{"compound": "detachment of CH2CHCH from surface-bound Ni(CH2CHCH), with both CH2CHCH and Ni staying adsorbed, on Ni(111)", "method": "harmonic transition-state theory on RPBE//rev-vdW-DF2", "log10 of the forward rate constant in s⁻¹ (200 °C)": 9.1, "log10 of the forward rate constant in s⁻¹ (300 °C)": 9.7, "log10 of the forward rate constant in s⁻¹ (400 °C)": 10.1, "log10 of the backward rate constant in s⁻¹ (300 °C, per site at unit coverages)": 10.8}
{"compound": "HfO2 in the tetragonal P42/nmc phase with 6.25% titanium substitution on the cation sublattice", "system": "epitaxially strained to the (111) plane of the polar phase at +2% biaxial strain, in its own lowest-energy orientation, single Hf30Ti2O64 SQS", "method": "r²SCAN", "remark": "the same calculation in r2SCAN+rVV10 missed its lab check; the tetragonal cell is distorted, and is tetragonal only on average", "mean static permittivity (at fixed strain)": 42.8, "static permittivity normal to the film (at fixed strain, with its fourfold axis at about 55° to the film's normal)": 40.5, "lowest principal static permittivity (at fixed strain)": 18.6, "middle principal static permittivity (at fixed strain)": 36.8, "highest principal static permittivity (at fixed strain)": 73.1}
{"compound": "Pbca Hf0.5Zr0.5O2 doped with W on 6.25% of cation sites, charge-compensated by vacancies on 3.12% of cation sites", "system": "no applied stress, one SQS realization with cell contents Zr15Hf14W2O64", "method": "r2SCAN+rVV10", "volume per cation site [Å³]": 33.05}
{"compound": "Sn_2/θ-TaN(0001)-Ta (clean surface, Ta-terminated)", "system": "unreacted adsorbed state", "method": "r2SCAN+rVV10", "remark": "this method missed its lab check; the program warned about an electronic state; the slab's magnetism may be an artefact", "energy of the heaped or upright form less the flat-lying form [eV]": 3.03}
{"compound": "amorphous Ga-Zn-O with Ga:Zn = 1:2", "system": "O atom (neighbours Zn at 1.95 Å (which has 4 O), Zn at 1.97 Å (5 O), Zn at 1.98 Å (4 O); H at 2.20 Å; 2.2 Å from the defect) with the most spin in its sphere at interstitial H (charge 0; as H on metal; nearest metals Zn at 1.6 Å, Zn at 1.7 Å, Ga at 2.6 Å, Zn at 2.7 Å and Zn at 2.9 Å)", "method": "r²SCAN", "remark": "a learned potential made the glass; the structure isn't a minimum in HSE06; this form is never the stable one in HSE06", "net s spin on the atom (in its PAW sphere) [electrons]": 0.006, "net p spin on the atom (in its PAW sphere) [electrons]": 0.181}
{"compound": "wurtzite AlN with Zn on 8.33% of the cation sites and Si on 8.33% of the cation sites", "system": "stress-free, one quasi-random Al40Zn4Si4N48 cell", "method": "r²SCAN", "remark": "the same calculation in r2SCAN+rVV10 missed its lab check", "optical permittivity perpendicular to c": 4.31, "optical permittivity along c": 4.52}
{"compound": "bare RuAl(110)", "system": "O atom (bonded to S) of intact adsorbed SO2, coverage 1.00 per nm²", "method": "RPBE ΔSCF on r2SCAN+rVV10 geometries", "remark": "not checked against measurements", "core-level O 1s binding-energy shift (relative to O bonded to S in gaseous SO2, after adding the adsorbate-free surface's work function) [eV]": -5.22}
{"compound": "Si22C22O33H66 model of organosilicate glass (SiCOH) with a methyl-to-silicon ratio of 1", "system": "one Ne atom, at the minimum-energy site of one simulation cell, centre 2.6 Å from the closest atom of the guest-free glass, closest contact Ne···H = 2.62 Å", "method": "PBE0-D3(BJ) on r2SCAN+rVV10 geometries", "remark": "not checked against measurements; the glass is a bond-switching model", "solution energy (from the free gas, negative if bound) [eV]": -0.07}
{"compound": "α-cristobalite SiO2(101) with 4.9 single silanols per nm²", "system": "surface O atom (bonded to H, and to Si of the adsorbate; accepting an H bond from O, donating an H bond to O; 0.9 Å above the adsorbate-free surface's top heavy atom) beside reacted SiF2 (turned into F2HOSi (with OH from the slab, on Si)), coverage 0.61 per nm²", "method": "r2SCAN ΔSCF on r2SCAN+rVV10 geometries", "remark": "its lab check passed, but had no case like this; other products may be lower", "core-level O 1s binding energy (from the vacuum level of the adsorbate-free surface, calibrated to one measured line) [eV]": 538.48, "core-level O 1s binding-energy shift (relative to the substrate's own line) [eV]": 0.51, "initial-state part of the O 1s shift (relative to the substrate's own line) [eV]": 0.21, "final-state (screening) part of the O 1s shift (relative to the substrate's own line) [eV]": 0.30}
{"compound": "bare ruthenium(0001)", "system": "reaction [C4H9S]* + Ru(cymene)(chd) → [C4H9S]Ru(cymene)* + chd (Ru(cymene)(chd) = (1,3-cyclohexadiene)(p-cymene)ruthenium) at a full inhibitor layer of butanethiol (bound by BuSH → C4H9S* + ½ H2; 5.7 per nm²), less one molecule per cell,, 10 Pa gas pressure, 1.57 nm² cell", "method": "transition-state theory on rev-vdW-DF2//r2SCAN+rVV10", "remark": "not checked against measurements; from a constrained structure, not a true saddle; its electronic state is in doubt; with estimated vibrations", "log10 of the rate constant of the reaction from the adsorbed state in s⁻¹ (250 °C)": -36.1}
{"compound": "WCl5 on Si(111) terminated by one H atom per surface Si atom", "system": "molecular adsorption, coverage 0.87 nm⁻²", "method": "rev-vdW-DF2//r2SCAN+rVV10", "remark": "not checked against measurements", "adsorption energy (negative if bound) [eV]": -0.41}
{"compound": "the second intermediate in the aqueous cleavage of the Si-O bond of SiF3-OSiF3 (a cluster model of SiO2) by water", "system": "3 further explicit waters, in pure water, associative path; at this point: adduct", "method": "ωB97M-V/SMD//B3LYP-D4", "Si-O Wiberg bond order (bond to the leaving group)": 0.61, "intrinsic atomic orbital charge on the central Si [e]": 2.02, "intrinsic atomic orbital charge on the leaving O [e]": -1.02}